Calculated properties

r2SCAN predicts that one extra Al atom in amorphous SiC:H containing 42% H (q = +3, midgap Fermi level, mean over the most stable site in each supercell) (remark: not checked against measurements; the glass is a bond-switching model) has an incorporation energy with respect to bulk Al of 5.49 eV and a solution energy relative to an isolated Al atom of 1.90 eV.
RPBE on rescaled r²SCAN geometries gives the bound Cl–vacancy pair, with the vacancy on the Al site, in AlOs [Pm-3m] (Cl coordinated by 4 Al and 3 Os, one Os displaced from its site onto the Al sublattice, vacancy formation energy included, Cl referenced to Cl2 gas and removed Al to elemental Al) (remark: not checked against measurements) a solution energy E_sol excluding zero-point energy of 4.69 eV and an energy of dissolution (r2SCAN ZPVE included) of 4.71 eV.
rev-vdW-DF2 on r²SCAN+rVV10 geometries gives one H2O molecule in amorphous hydrogenated silicon with 10 at.% hydrogen content (simulated as H12Si108) (most stable location in one simulation box, center-to-nearest-atom distance in undisturbed glass: 2.81 Å, shortest contact: H···Si 2.52 Å) (remark: not checked against measurements; a learned potential made the glass; for the intact gas, which may also react with the glass) a solution energy E_sol (gas-phase reference, negative = bound) of -0.18 eV.
r2SCAN predicts that a substitutional aluminum impurity (AlTa) in elemental tantalum [Im-3m] (remark: not checked against measurements) has an E_sol(Al) vs. bulk Al of -0.45 eV.
DD-PBE0 on r²SCAN geometries gives an interstitial Zn atom in a-SiOₓ (x = 1.75) (q = +2, midgap Fermi level, mean over the most stable site in each supercell) (remark: not checked against measurements; the glass is a bond-switching model) a solution energy relative to an isolated Zn atom of 2.31 eV.
PBEsol on r²SCAN geometries predicts that Na interstitial in a-SiOCN with 11% H (q = +1, midgap Fermi level, mean over the most stable site in each supercell) (remark: not checked against measurements; the glass is a bond-switching model; the glass settled further in some cells) has an incorporation energy with respect to bulk Na of -1.27 eV and a solution energy relative to an isolated Na atom of -2.42 eV.
r²SCAN+rVV10 gives one CO molecule in hydrogenated amorphous carbon with 36 atomic percent hydrogen (simulated as C96H54) (most stable location in one simulation box, center-to-nearest-atom distance in undisturbed glass: 2.67 Å, shortest contact: O···H 2.52 Å) (remark: not checked against measurements; the glass is a bond-switching model; for the intact gas, which may also react with the glass) a solution energy E_sol (gas-phase reference, negative = bound) of -0.39 eV and a solution-energy zero-point correction ΔE_ZPE of 0.03 eV.
RPBE on r²SCAN geometries predicts that interstitial Cu in ZrB2 [P6/mmm] (remark: not checked against measurements; may not be converged with the cell's size; it pushes an atom of B off its site) has an E_sol(Cu) vs. bulk Cu of 6.54 eV.
RPBE on rescaled r²SCAN geometries predicts that boron in an interstitial position (B_i) in AlTi2C [P63/mmc] (lowest-energy site, B coordinated by 3 Al, relative to α-rhombohedral B) (remark: not checked against measurements) has a solution energy E_sol excluding zero-point energy of 0.39 eV.
r2SCAN predicts that O trapped at a vacancy of Ni in Ni2Si [Pnma] (the lowest of the inequivalent Ni sites, O next to 2 Si and 2 Ni, including the vacancy's formation, O taken from H2O with release of H2, removed Ni referred to the pure element) (remark: not checked against measurements) has a solution energy E_sol excluding zero-point energy of 2.62 eV and a dissolution energy including zero-point vibrational energy of 2.39 eV.
RPBE on r²SCAN geometries predicts that Ta on Si's site in CoSi2 [Fm-3m] (rich limits set by the pure elements or spontaneous vacancies, ignoring other compounds) (remark: not checked against measurements) has an E_sol(Ta), Co-rich, μ_Ta = E_bulk(Ta) of -0.15 eV and an E_sol(Ta), Si-rich, μ_Ta = E_bulk(Ta) of 0.47 eV.
r2SCAN gives Mn on Ti's site in TiC [Fm-3m] (rich limits set by the pure elements or spontaneous vacancies, ignoring other compounds) (remark: not checked against measurements) an E_sol(Mn), Ti-rich, μ_Mn = E_bulk(Mn) of 1.28 eV and an E_sol(Mn), C-rich, μ_Mn = E_bulk(Mn) of 0.48 eV.
optB86b-vdW on r²SCAN geometries predicts that a substitutional ruthenium impurity at the boron site (RuB) in niobium diboride [P6/mmm] (remark: not checked against measurements) has an E_sol(Ru), μ_Ru = E_bulk(Ru), μ_B = E_bulk(B) of 2.78 eV.
HSE06 on r²SCAN geometries predicts that an extra Cu atom in amorphous LaAlO3 (charge +2, Fermi level at mid-gap, mean over cells' lowest sites) (remark: not checked against measurements; a learned potential made the glass) has a solution energy relative to an isolated Cu atom of -1.72 eV.
r2SCAN gives a substitutional tin impurity at the aluminum site (SnAl) in titanium trialuminide [I4/mmm] (lowest-energy inequivalent site) (remark: not checked against measurements) an E_sol(Sn), μ_Sn = E_bulk(Sn), μ_Al = E_bulk(Al) of 0.37 eV.
r²SCAN+rVV10 on r²SCAN geometries gives amorphous SiO2 with one added Fe atom (defect charge 0, energetically preferred site of each cell, arithmetic mean over cells) (remark: not checked against measurements; a learned potential made the glass) an incorporation energy with respect to bulk Fe of 3.16 eV and a solution energy relative to an isolated Fe atom of -1.72 eV.
RPBE on rescaled r²SCAN geometries predicts that interstitial P in IrAl [Pm-3m] (most stable site, P next to 2 Al and 4 Ir, P taken from PH3 with release of H2) (remark: not checked against measurements; the real crystal is probably full of vacancies, unlike this ideal one; the small cell strains the interstitial, raising its energy) has a solution energy E_sol excluding zero-point energy of 6.15 eV and an energy of dissolution (r2SCAN ZPVE included) of 6.01 eV.
PBEsol on r²SCAN geometries predicts that interstitial Ru in borosilicate glass at 4 B : 15 Si (q = +1, midgap Fermi level, mean over the most stable site in each supercell) (remark: not checked against measurements; the glass is a bond-switching model) has an incorporation energy with respect to bulk Ru of 6.21 eV and a solution energy relative to an isolated Ru atom of -1.56 eV.
r²SCAN+rVV10 on rescaled r²SCAN geometries predicts that the bound O–vacancy pair, with the vacancy on the Al site, in titanium monoaluminide [P4/mmm] (O coordinated by 1 Al and 4 Ti, one Ti displaced from its site onto the Al sublattice, vacancy formation energy included, O referenced to O2 gas and removed Al to elemental Al) (remark: not checked against measurements; run without spin, though r2SCAN would give the crystal moments) has a solution energy E_sol excluding zero-point energy of -2.12 eV and an energy of dissolution (r2SCAN ZPVE included) of -2.09 eV.
RPBE on r²SCAN geometries predicts that Si on W's site in W [Im-3m] (remark: not checked against measurements) has an E_sol(Si) vs. bulk Si of 0.44 eV.
r2SCAN gives a substitutional copper impurity at the nitrogen site (CuN) in dititanium nitride [P42/mnm] (remark: not checked against measurements) a solution energy of Cu relative to bulk Cu and N2 of 7.23 eV.
PBEsol on rescaled r²SCAN geometries predicts that H trapped at a vacancy of Ti in TiSi [Pnma] (H next to 3 Ti and 4 Si, including the vacancy's formation, H taken from H2 gas, removed Ti referred to the pure element) (remark: not checked against measurements) has a solution energy E_sol excluding zero-point energy of 3.19 eV and an energy of dissolution (r2SCAN ZPVE included) of 3.22 eV.
HSE06 on r²SCAN geometries predicts that Cu interstitial in a-SiBCN with 8% H (q = +2, midgap Fermi level, mean over the most stable site in each supercell) (remark: not checked against measurements; the glass is a bond-switching model; the guest binds to a flaw of the glass in some cells; an electronic state is unsure; the glass settled further in some cells) has a solution energy relative to an isolated Cu atom of -1.84 eV.
RPBE on rescaled r²SCAN geometries predicts that nitrogen in an interstitial position (N_i) in vanadium metal [Im-3m] (most favorable site, N 6-fold coordinated to V, μ_N referenced to NH3 consumed and H2 formed) (remark: the same calculation in r2SCAN missed its lab check on heats of solution; run without spin, though r2SCAN would give the crystal moments) has a solution energy E_sol excluding zero-point energy of -1.64 eV and an energy of dissolution (r2SCAN ZPVE included) of -2.03 eV.